DFT results

DFT (PBEsol) predicts that MnCoCu2Te4 [No. 111] has a net magnetic moment μ of 0.00 μB/atom.
r2SCAN meta-GGA predicts that AgAlTiTe4 [No. 82] has a formation energy per atom of -0.48 eV atom⁻¹.
PET-OMat-S (machine-learned potential) gives Zr4CoPt3Ge4 [No. 6] an isotropic shear modulus μ (Hill approximation) of 77.26 GPa, a polycrystalline Young's modulus (Hill) of 199.9 GPa, a νH of 0.294, a polycrystalline longitudinal elastic wave velocity vl of 4.995 km/s, a transverse sound velocity vt of the polycrystalline aggregate of 2.700 km/s and a ΘD (elastic) of 349.1 K.
When S (Fddd) is measured, the band gap is 2.5 eV. evGW0@r2SCAN gives cyclododecasulfur (sulfur) a calculated bandgap energy of 3.87 eV.